Calculated properties

- rutile VO2 [P42/mnm], (100) surface, 6.8 Å film: r2SCAN+rVV10 (remark: doubtful: it includes the strain energy of another functional's geometry) surface energy 1.05 J/m2
- C1 N1 Ta1 Ti1 [R3m], (11-20) facet, 7.7 Å thick: r2SCAN meta-GGA (remark: doubtful: it includes the strain energy of another functional's geometry) surface energy 3.24 J/m2
- Ni6 Se2 Si1 [I4mm], (100) facet, 7.1 Å thick: GGA-PBEsol surface energy 1.45 J/m2
- ScGaAlN3 [Imm2], (010) surface, 8.7 Å film: r2SCAN meta-GGA (remark: doubtful: it includes the strain energy of another functional's geometry) surface energy 1.09 J/m2